trigonal CdZn2STe2 (P3m1), neutral V_Zn (next to 4 Te), 24-atom simulation cell
functional: BLYP+D3(BJ)
computed widest band gap in the vicinity of the Fermi level: 0.834 eV
computed highest occupied to lowest unoccupied eigenvalue gap: 0.000 eV

monoclinic K2CdPbO4 (P2/m), neutral V_Pb, 32-atom simulation cell
functional: HSE
computed widest band gap in the vicinity of the Fermi level: 1.357 eV
computed highest occupied to lowest unoccupied eigenvalue gap: 0.496 eV
cell spin magnetic moment: 4 μB
largest on-site spin moment: 0.780 μB